[transition-state theory with Eckart tunneling on ωB97M-V//ωB97X-D3(BJ)] gas-phase abstraction Rh(EtCp)(chd) + H → Rh(cyclo[C(CH2CH2)CHCHCHCH])(chd) + H2, chd: 1,3-cyclohexadiene (remark: not checked against measurements; the pair may be trapped as a complex): log10 k at 100 °C (high-pressure limit, k in cm³ molecule⁻¹ s⁻¹) = -16.3, log10 k at 200 °C (high-pressure limit, k in cm³ molecule⁻¹ s⁻¹) = -15.2, log10 k at 300 °C (high-pressure limit, k in cm³ molecule⁻¹ s⁻¹) = -14.4, log10 k at 400 °C (high-pressure limit, k in cm³ molecule⁻¹ s⁻¹) = -13.9
[transition-state theory with Eckart tunneling on PBE0-D3(BJ)//ωB97X-D3(BJ)] the gas-phase insertion RhCl(PF3)2 + SiH2 → Rh(SiH2Cl)(PF3)2 (remark: the same calculation in ωB97M-V missed its lab check on rates; in ωB97M-V at 300 °C it's limited by collisions, so only an upper bound; overstated, as the saddle lies below the reactants; may be far slower at low pressure): log10 k at 100 °C (high-pressure limit, k in cm³ molecule⁻¹ s⁻¹) = -9.4, log10 k at 200 °C (high-pressure limit, k in cm³ molecule⁻¹ s⁻¹) = -9.3, log10 k at 300 °C (high-pressure limit, k in cm³ molecule⁻¹ s⁻¹) = -9.3, log10 k at 400 °C (high-pressure limit, k in cm³ molecule⁻¹ s⁻¹) = -9.2
[transition-state theory with Eckart tunneling on r2SCAN-D4//ωB97X-D3(BJ)] gas-phase formation of SiH3SiHCl2 and H2 from SiH2Cl2 and SiH4 by silylation (remark: not checked against measurements): log10 k at 100 °C (high-pressure limit, k in cm³ molecule⁻¹ s⁻¹) = -47.4, log10 k at 200 °C (high-pressure limit, k in cm³ molecule⁻¹ s⁻¹) = -40.2, log10 k at 300 °C (high-pressure limit, k in cm³ molecule⁻¹ s⁻¹) = -35.4, log10 k at 400 °C (high-pressure limit, k in cm³ molecule⁻¹ s⁻¹) = -32.0
[transition-state theory with Eckart tunneling on ωB97M-V//ωB97X-D3(BJ)] gas-phase protolysis WH2Cp2 + HI → WH2CpI + CpH (remark: this method missed its lab check on rates): log10 k at 100 °C (high-pressure limit, k in cm³ molecule⁻¹ s⁻¹) = -26.3, log10 k at 200 °C (high-pressure limit, k in cm³ molecule⁻¹ s⁻¹) = -23.6, log10 k at 300 °C (high-pressure limit, k in cm³ molecule⁻¹ s⁻¹) = -21.8, log10 k at 400 °C (high-pressure limit, k in cm³ molecule⁻¹ s⁻¹) = -20.5
[transition-state theory with Eckart tunneling on PW6B95-D3(BJ)//ωB97X-D3(BJ)] gas-phase reaction Hf(N(CH3)2)3Cp + SiH3OH → Hf(N(CH3)2)2(OSiH3)Cp + HN(CH3)2, second reactant: a molecular model of a lone silanol, in its smallest model; surface modeled: silica (remark: not checked against measurements; overstated, as the saddle lies below the reactants): log10 k at 100 °C (high-pressure limit, k in cm³ molecule⁻¹ s⁻¹) = -12.9, log10 k at 200 °C (high-pressure limit, k in cm³ molecule⁻¹ s⁻¹) = -13.6, log10 k at 300 °C (high-pressure limit, k in cm³ molecule⁻¹ s⁻¹) = -14.0, log10 k at 400 °C (high-pressure limit, k in cm³ molecule⁻¹ s⁻¹) = -14.2
[transition-state theory with Eckart tunneling on PW6B95-D3(BJ)//ωB97X-D3(BJ)] metathesis reaction NiCl2 + Si2H6 → NiHCl + SiH3SiH2Cl in the gas phase (remark: not checked against measurements): log10 k at 100 °C (high-pressure limit, k in cm³ molecule⁻¹ s⁻¹) = -18.1, log10 k at 200 °C (high-pressure limit, k in cm³ molecule⁻¹ s⁻¹) = -17.1, log10 k at 300 °C (high-pressure limit, k in cm³ molecule⁻¹ s⁻¹) = -16.5, log10 k at 400 °C (high-pressure limit, k in cm³ molecule⁻¹ s⁻¹) = -16.0
[transition-state theory with Eckart tunneling on r2SCAN-D4//ωB97X-D3(BJ)] gas-phase reaction Hf(CH3O)3Cp + C6H5OH → Hf(OC6H5)(CH3O)2Cp + CH3OH, second reactant: a molecular model of a phenolic hydroxyl; surface modeled: an oxidised carbon mask, or a resist (remark: not checked against measurements; overstated, as the saddle lies below the reactants): log10 k at 100 °C (high-pressure limit, k in cm³ molecule⁻¹ s⁻¹) = -13.6, log10 k at 200 °C (high-pressure limit, k in cm³ molecule⁻¹ s⁻¹) = -14.3, log10 k at 300 °C (high-pressure limit, k in cm³ molecule⁻¹ s⁻¹) = -14.7, log10 k at 400 °C (high-pressure limit, k in cm³ molecule⁻¹ s⁻¹) = -14.9
[transition-state theory with Eckart tunneling on PBE0-D3(BJ)//ωB97X-D3(BJ)] protolytic elimination of H2 from SiH2I2 + N2H4 to form SiHI2NHNH2 in the gas phase (remark: the same calculation in ωB97M-V missed its lab check on rates): log10 k at 100 °C (high-pressure limit, k in cm³ molecule⁻¹ s⁻¹) = -29.4, log10 k at 200 °C (high-pressure limit, k in cm³ molecule⁻¹ s⁻¹) = -26.4, log10 k at 300 °C (high-pressure limit, k in cm³ molecule⁻¹ s⁻¹) = -24.4, log10 k at 400 °C (high-pressure limit, k in cm³ molecule⁻¹ s⁻¹) = -22.8
[transition-state theory with Eckart tunneling on PW6B95-D3(BJ)//ωB97X-D3(BJ)] gas-phase reaction Hf(CH3)2Cp2 + cyclo[OSiH2OSiH2OSiH2] → Hf(OSiH2OSiH2OSiH2CH3)(CH3)Cp2, second reactant: a molecular model of a siloxane ring of three Si; surface modeled: silica (remark: not checked against measurements): log10 k at 100 °C (high-pressure limit, k in cm³ molecule⁻¹ s⁻¹) = -25.8, log10 k at 200 °C (high-pressure limit, k in cm³ molecule⁻¹ s⁻¹) = -24.0, log10 k at 300 °C (high-pressure limit, k in cm³ molecule⁻¹ s⁻¹) = -22.8, log10 k at 400 °C (high-pressure limit, k in cm³ molecule⁻¹ s⁻¹) = -21.9
[transition-state theory with Eckart tunneling on PBE0-D3(BJ)//ωB97X-D3(BJ)] the gas-phase reaction Hf(CH3)2Cp2 + cyclo[OSiH2OSiH2OSiH2OSiH2] → Hf(OSiH2OSiH2OSiH2OSiH2CH3)(CH3)Cp2, second reactant: a molecular model of a siloxane ring of four Si; surface modeled: silica (remark: not checked against measurements): log10 k at 100 °C (high-pressure limit, k in cm³ molecule⁻¹ s⁻¹) = -28.4, log10 k at 200 °C (high-pressure limit, k in cm³ molecule⁻¹ s⁻¹) = -26.3, log10 k at 300 °C (high-pressure limit, k in cm³ molecule⁻¹ s⁻¹) = -24.8, log10 k at 400 °C (high-pressure limit, k in cm³ molecule⁻¹ s⁻¹) = -23.8
[transition-state theory with Eckart tunneling on PW6B95-D3(BJ)//ωB97X-D3(BJ)] the gas-phase protolysis MoO2I2 + CH3OH → MoO2(CH3O)I + HI (remark: the same calculation in ωB97M-V missed its lab check on rates): log10 k at 100 °C (high-pressure limit, k in cm³ molecule⁻¹ s⁻¹) = -20.8, log10 k at 200 °C (high-pressure limit, k in cm³ molecule⁻¹ s⁻¹) = -19.4, log10 k at 300 °C (high-pressure limit, k in cm³ molecule⁻¹ s⁻¹) = -18.5, log10 k at 400 °C (high-pressure limit, k in cm³ molecule⁻¹ s⁻¹) = -17.8
[transition-state theory with Eckart tunneling on PW6B95-D3(BJ)//ωB97X-D3(BJ)] gas-phase reaction Al(CH3)3 + cyclo[CH2SiH2CH2SiH2] → Al(CH2SiH2CH2SiH2CH3)(CH3)2, second reactant: a molecular model of a carbosilane ring of two Si; surface modeled: a low-k organosilicate (remark: not checked against measurements): log10 k at 100 °C (high-pressure limit, k in cm³ molecule⁻¹ s⁻¹) = -27.2, log10 k at 200 °C (high-pressure limit, k in cm³ molecule⁻¹ s⁻¹) = -24.6, log10 k at 300 °C (high-pressure limit, k in cm³ molecule⁻¹ s⁻¹) = -22.9, log10 k at 400 °C (high-pressure limit, k in cm³ molecule⁻¹ s⁻¹) = -21.7
[transition-state theory with Eckart tunneling on PBE0-D3(BJ)//ωB97X-D3(BJ)] gas-phase reaction MoOF4 + Si(NH2)(OSiH3)3 → MoO(NH2)F3 + SiF(OSiH3)3, second reactant: a molecular model of an amino group on oxide; surface modeled: silicon oxynitride (remark: not checked against measurements; overstated, as the saddle lies below the reactants): log10 k at 100 °C (high-pressure limit, k in cm³ molecule⁻¹ s⁻¹) = -16.6, log10 k at 200 °C (high-pressure limit, k in cm³ molecule⁻¹ s⁻¹) = -16.8, log10 k at 300 °C (high-pressure limit, k in cm³ molecule⁻¹ s⁻¹) = -16.9, log10 k at 400 °C (high-pressure limit, k in cm³ molecule⁻¹ s⁻¹) = -16.9
[transition-state theory with Eckart tunneling on PBE0-D3(BJ)//ωB97X-D3(BJ)] gas-phase reaction HfCpCl3 + SiF(OSiH3)3 → HfCpCl2F + SiCl(OSiH3)3, second reactant: a molecular model of a fluoride; surface modeled: silica (remark: not checked against measurements; another of the model's groups binds in the highest saddle, which may lie too low): log10 k at 100 °C (high-pressure limit, k in cm³ molecule⁻¹ s⁻¹) = -27.1, log10 k at 200 °C (high-pressure limit, k in cm³ molecule⁻¹ s⁻¹) = -25.2, log10 k at 300 °C (high-pressure limit, k in cm³ molecule⁻¹ s⁻¹) = -23.9, log10 k at 400 °C (high-pressure limit, k in cm³ molecule⁻¹ s⁻¹) = -23.0
[transition-state theory with Eckart tunneling on CCSD(T)//ωB97X-D3(BJ)] H + SiH2Cl2 → HCl + SiH2Cl (abstraction, gas phase) (remark: this method's rates of abstraction were about tenfold off measurements; part of the path wasn't followed, so the barrier may be higher): log10 k at 100 °C (high-pressure limit, k in cm³ molecule⁻¹ s⁻¹) = -18.5, log10 k at 200 °C (high-pressure limit, k in cm³ molecule⁻¹ s⁻¹) = -16.7, log10 k at 300 °C (high-pressure limit, k in cm³ molecule⁻¹ s⁻¹) = -15.6, log10 k at 400 °C (high-pressure limit, k in cm³ molecule⁻¹ s⁻¹) = -14.8
[transition-state theory with Eckart tunneling on PBE0-D3(BJ)//ωB97X-D3(BJ)] bimolecular gas-phase addition [Ta((CH3)3CN)(N(CH3)2)3] + H2O → [Ta((CH3)3CNH)(N(CH3)2)3(OH)] (remark: not checked against measurements; may be far slower at low pressure): log10 k at 100 °C (high-pressure limit, k in cm³ molecule⁻¹ s⁻¹) = -14.9, log10 k at 200 °C (high-pressure limit, k in cm³ molecule⁻¹ s⁻¹) = -14.6, log10 k at 300 °C (high-pressure limit, k in cm³ molecule⁻¹ s⁻¹) = -14.3, log10 k at 400 °C (high-pressure limit, k in cm³ molecule⁻¹ s⁻¹) = -14.1
[transition-state theory with Eckart tunneling on r2SCAN-D4//ωB97X-D3(BJ)] gas-phase silylation SiH(N(CH3)2)3 + SiH4 → CH3N(CH3)Si(N(CH3)2)(SiH3)N(CH3)CH3 + H2 (remark: not checked against measurements): log10 k at 100 °C (high-pressure limit, k in cm³ molecule⁻¹ s⁻¹) = -49.1, log10 k at 200 °C (high-pressure limit, k in cm³ molecule⁻¹ s⁻¹) = -41.8, log10 k at 300 °C (high-pressure limit, k in cm³ molecule⁻¹ s⁻¹) = -37.0, log10 k at 400 °C (high-pressure limit, k in cm³ molecule⁻¹ s⁻¹) = -33.5
[transition-state theory with Eckart tunneling on PW6B95-D3(BJ)//ωB97X-D3(BJ)] gas-phase oxidative addition Ru(Me-amd)2(CO) + NH3 → RuH(Me-amd)2(NH2)(CO), Me-amd: N,N'-dimethylacetamidinate (remark: the same calculation in ωB97M-V missed its lab check on rates; may be far slower at low pressure): log10 k at 100 °C (high-pressure limit, k in cm³ molecule⁻¹ s⁻¹) = -28.8, log10 k at 200 °C (high-pressure limit, k in cm³ molecule⁻¹ s⁻¹) = -25.7, log10 k at 300 °C (high-pressure limit, k in cm³ molecule⁻¹ s⁻¹) = -23.6, log10 k at 400 °C (high-pressure limit, k in cm³ molecule⁻¹ s⁻¹) = -22.1
[transition-state theory with Eckart tunneling on PW6B95-D3(BJ)//ωB97X-D3(BJ)] the gas-phase oxidative addition Ru(CH2CHCHCH2)(CO)2 + SiH2Cl2 → RuH(CH2CHCHCH2)(SiHCl2)(CO)2 (remark: the same calculation in ωB97M-V missed its lab check on rates; a far lower saddle may exist; may be far slower at low pressure): log10 k at 100 °C (high-pressure limit, k in cm³ molecule⁻¹ s⁻¹) = -19.0, log10 k at 200 °C (high-pressure limit, k in cm³ molecule⁻¹ s⁻¹) = -18.2, log10 k at 300 °C (high-pressure limit, k in cm³ molecule⁻¹ s⁻¹) = -17.6, log10 k at 400 °C (high-pressure limit, k in cm³ molecule⁻¹ s⁻¹) = -17.2
[transition-state theory with Eckart tunneling on r2SCAN-D4//ωB97X-D3(BJ)] gas-phase reaction Ti(N(CH3)2)4 + cyclo[NHSiH2NHSiH2] → Ti(cyclo[NSiH2NHSiH2])(N(CH3)2)3 + HN(CH3)2, second reactant: a molecular model of a silazane ring of two Si; surface modeled: silicon nitride (remark: not checked against measurements; a structure keeps a stray imaginary mode): log10 k at 100 °C (high-pressure limit, k in cm³ molecule⁻¹ s⁻¹) = -19.7, log10 k at 200 °C (high-pressure limit, k in cm³ molecule⁻¹ s⁻¹) = -19.0, log10 k at 300 °C (high-pressure limit, k in cm³ molecule⁻¹ s⁻¹) = -18.4, log10 k at 400 °C (high-pressure limit, k in cm³ molecule⁻¹ s⁻¹) = -18.0
[transition-state theory with Eckart tunneling on r2SCAN-D4//ωB97X-D3(BJ)] gas-phase abstraction Ni(tmeda)Cl2 + CH3 → Ni(CH3N(CH2)CH2CH2N(CH3)CH3)Cl2 + CH4, tmeda: tetramethylethylenediamine (remark: not checked against measurements; spin-contaminated): log10 k at 100 °C (high-pressure limit, k in cm³ molecule⁻¹ s⁻¹) = -21.8, log10 k at 200 °C (high-pressure limit, k in cm³ molecule⁻¹ s⁻¹) = -20.3, log10 k at 300 °C (high-pressure limit, k in cm³ molecule⁻¹ s⁻¹) = -19.3, log10 k at 400 °C (high-pressure limit, k in cm³ molecule⁻¹ s⁻¹) = -18.5
[transition-state theory with Eckart tunneling on r2SCAN-D4//ωB97X-D3(BJ)] metathesis reaction NbI5 + SiH2Cl2 → NbClI4 + SiH2ClI in the gas phase (remark: not checked against measurements): log10 k at 100 °C (high-pressure limit, k in cm³ molecule⁻¹ s⁻¹) = -26.9, log10 k at 200 °C (high-pressure limit, k in cm³ molecule⁻¹ s⁻¹) = -24.5, log10 k at 300 °C (high-pressure limit, k in cm³ molecule⁻¹ s⁻¹) = -22.9, log10 k at 400 °C (high-pressure limit, k in cm³ molecule⁻¹ s⁻¹) = -21.7
[transition-state theory with Eckart tunneling on PW6B95-D3(BJ)//ωB97X-D3(BJ)] the gas-phase ligand exchange AlH(CH3)2 + BCl3 → AlH(CH3)Cl + BCl2CH3 (remark: not checked against measurements; overstated, as the saddle lies below the reactants): log10 k at 100 °C (high-pressure limit, k in cm³ molecule⁻¹ s⁻¹) = -15.6, log10 k at 200 °C (high-pressure limit, k in cm³ molecule⁻¹ s⁻¹) = -15.4, log10 k at 300 °C (high-pressure limit, k in cm³ molecule⁻¹ s⁻¹) = -15.2, log10 k at 400 °C (high-pressure limit, k in cm³ molecule⁻¹ s⁻¹) = -15.0
[transition-state theory with Eckart tunneling on PBE0-D3(BJ)//ωB97X-D3(BJ)] Cu(dmap)2 + H → Cu(CH3N(CH3)CHCH(CH3)O)(dmap) + H2 abstraction channel in the gas phase, dmap: 1-dimethylamino-2-propoxide (remark: not checked against measurements): log10 k at 100 °C (high-pressure limit, k in cm³ molecule⁻¹ s⁻¹) = -11.9, log10 k at 200 °C (high-pressure limit, k in cm³ molecule⁻¹ s⁻¹) = -11.7, log10 k at 300 °C (high-pressure limit, k in cm³ molecule⁻¹ s⁻¹) = -11.5, log10 k at 400 °C (high-pressure limit, k in cm³ molecule⁻¹ s⁻¹) = -11.3